First-principles data

Calculations on the gas-phase dissociative electron attachment e⁻ + V(NMe2)3 → V(NMe2)2 + NMe2⁻ with PBE0-D3(BJ)//ωB97X-D3(BJ) (remark: not checked against measurements) yield a 0 K thermochemical threshold energy of 2.57 eV.

Calculations on Cl migration by the interstitial mechanism in 3C-SiC in F-43m (path: the lowest for long-range travel, charge +1) with GGA-PBEsol (remark: a rival form or path lies close; not checked against measurements) yield a ΔVm (> 0 if the migration barrier rises under compression) of 1.2 Å^3, a rate of change of the diffusion barrier with equibiaxial tensile strain in the (001) plane, lowest value over orientations of -53 meV/%, a strain derivative of the migration barrier for biaxial strain in the (001) plane (tensile positive), maximum over orientations of 43 meV/%, a smallest signed change in migration barrier per unit tensile strain over all orientations, uniaxial stress along [110] of -74 meV/% and a highest change in migration barrier per unit tensile strain over all orientations, uniaxial stress along [110] of 120 meV/%.

Calculations on the Σ61 (954)[-111] symmetric tilt grain boundary in bcc Mo with RPBE (remark: the same calculation in r2SCAN missed its lab check) yield a GB energy of 1.347 J m⁻².

Calculations on a Ga atom (with a share of the trapped electrons; neighbours O at 1.86, 1.91 and 1.93 Å; nearest metal Zn at 2.54 Å; 1.45 Å from the defect) at an O vacancy (charge 0; the missing O was bonded to 1 In, 1 Ga and 2 Zn; nearest metals Ga at 1.5 Å, Zn at 1.5 Å, In at 2.2 Å, Zn at 2.5 Å and Zn at 3.6 Å) in amorphous InGaZnO4 (cooled at 3 K/ps) with LAK on r²SCAN geometries (remark: such values missed their lab check; a learned potential made the glass; the sign means little, as η is near 1) yield a NQCC C_Q for Ga-71 of -22.3 MHz and a ηQ of 0.89.